With rev-vdW-DF2, we obtain for an ordered monolayer of the phosphonic acid C12H24F3O3P (R-PO(OH)2 → RPO3H* + ½ H2, R = 12,12,12-trifluorododecyl) on bare Rh(111) surface (3.22 molecules/nm², 1 per cell) (remark: this kind of calculation missed its lab check; such tilts were far too large) a chain tilt angle from the surface normal of 53 °. With HSE06 ΔSCF, we obtain for an Al atom (bonded to 5 O at 1.82 to 2.01 Å; 1.7 Å from the defect's centre; 1.9 Å into the amorphous Al2O3 from the interface at the C face (000-1) of 4H-SiC) at an O vacancy (charge +2; 2.1 Å into the amorphous Al2O3 from the interface at the C face (000-1) of 4H-SiC) in a stack of Al2O3/4H-SiC(0001) stack (remark: atoms' shifts narrowly missed their lab check; one small model of the interface; includes a wider rearrangement of the stack; the frozen core made Al's shifts 12% off in test molecules) an Al 2p chemical shift relative to the same atom in the absence of the defect of 1.39 eV. Calculations on a nearest-neighbor H_{i}–Si_{Hf} pair in HfZrO4 (HZO) (Pc) (polar orthorhombic phase, Hf and Zr in alternate (001) planes, charge 0, spin 1/2, about C1 symmetry, nucleus: Zr with 7 O at 2.09 to 2.31 Å, 3.3 Å from the atom with the most spin) with PBEsol on HSE06 geometries (remark: this charge is never the stable one; the isotropic part is numerically unsure by about 3 MHz; the isotropic part lacks core polarization) yield a ⁹¹Zr isotropic hyperfine coupling constant of -6.29 MHz. With PBEsol (partly with r²SCAN force constants) + T-matrix and Boltzmann transport, we obtain for Si on Zr's site in monoclinic ZrO2 (P21/c) (neutral, Si relaxed off the site, 1e20 defects/cm³, averaged over directions) (remark: the same calculation in r2SCAN missed its lab check; the host's anharmonic force constants fit less well than usual) a lattice contribution to thermal conductivity at room temperature including boundary scattering with L_b = 20 nm of 4.29 W m-1 K-1, a lattice contribution to thermal conductivity at room temperature including boundary scattering with L_b = 100 nm of 5.94 W m-1 K-1 and a lattice contribution to thermal conductivity at room temperature including boundary scattering with L_b = 1000 nm of 7.68 W m-1 K-1.